FrOsF6 (space group R-3m) was studied in RS-DDH, where its computed band gap Eg equals 6.4 eV.
MgInAlTe4 (space group I-4) (-1% uniaxial strain along [100]) was studied in HSE06, where its computed band gap Eg equals 2.2 eV.
Within LAK, MgAgBO3 (space group P-1) is found to have a computed band gap Eg of 2.1 eV.
Within B3PW91, Mg2Zn3S5 (space group R3m) is found to have a computed band gap Eg of 3.8 eV.